DFT results

crystal & system & method & remark & workfunction [eV] \\
\hline
tungsten(IV) sulfide & 2D sheet, uniaxial Δa/a_0 = +6% at fixed transverse dimensions, with a the shortest lattice vector & DFT (PBEsol) & - & 5.79 \\
In2STe2 & 2D sheet & DFT (PBE) & doubtful & 5.66 \\
Sn2Pt2S4Te3Se & 2D sheet, uniaxial strain of +3% parallel to the shortest primitive vector & HSEsol & doubtful: the step to a band edge, which was taken from another method's bands, may not hold here & 5.03 \\
titanium(III) oxide chloride & 2D sheet, at the lattice parameters of VOCl & HSEsol & doubtful: this k-mesh is coarse for a metal & 5.11 \\
ferrous telluride & 2D sheet, at the lattice parameters of FeSe & r2SCAN meta-GGA & doubtful & 4.96 \\
RuFeBr6 & sheet, +0.8% biaxial strain in its plane & HSE06 hybrid DFT & doubtful: this k-mesh is coarse for a metal & 6.00 \\
ZrSnTe4 & 2D sheet & HSE06 hybrid DFT & doubtful: this k-mesh is coarse for a metal & 5.51 \\
CrNbTe4 & sheet, +4% biaxial strain in its plane & DFT (PBEsol) & - & 4.93 \\
HfPtSeSTe2 & sheet & r2SCAN meta-GGA & - & 4.67 \\
GeSc2Se4 & 2D sheet & DFT (PBEsol) & doubtful & 5.18 \\
NbSSe & sheet & DFT-LDA & doubtful & 6.04 \\
HfSnS2Se2 & 2D sheet, -1.5% in-plane uniaxial strain perpendicular to the shortest lattice vector & DFT (PBEsol) & - & 5.86 \\